Calculated properties

r2SCAN+rVV10 gives Ba5Al4Si4H6 (R-3m, #166) a formation energy from the elements of -0.56 eV/atom.

r2SCAN gives rutile TiO2 a formation energy from the elements of -3.31 eV/atom. Experiment gives it a formation enthalpy of -218 kcal/mol, or -3.15 eV/atom (rutile).